First-principles data

α-cristobalite SiO2(101) with 4.9 single silanols per nm², band of the Si-O stretch of OH bonded to Si (mixed with the bend of OH bonded to Si; motion of the slab's own bonds; the lower in wavenumber of 2 such; one mode per cell) at the reacting site after the step Hf-O-H* + SiMe3(NMe2) → Hf-O-SiMe3* + HNMe2 (earlier: HfCl4 binds at O-H and loses Cl as HCl, then H2O replaces the grafted group's Cl with OH, releasing HCl (three times)), 1.6 nm² cell / PBEsol (remark: not checked against measurements; another conformer than in r2SCAN+rVV10; a dipole slope is far from the other methods'; the product may have lower forms; rough, from few k-points) / IR intensity per cell summed over both in-plane directions: 150 km/mol